{"compound": "Sn4Ge4TeSSe6", "space_group": "Pm", "method": "SCAN0", "remark": "doubtful: it includes the strain energy of another functional's geometry", "energy relative to the composition-weighted average of Sn2Ge2SSe3 and Sn2Ge2TeSe3 in their R3m forms [meV atom⁻¹]": 12.56}